DFT results

Formula & Symmetry & Functional & Mean atomic volume [A^3/atom] \\
\hline
La₄PdSn & P2₁/m, No. 11 & DFT (r2SCAN) & 30.7 \\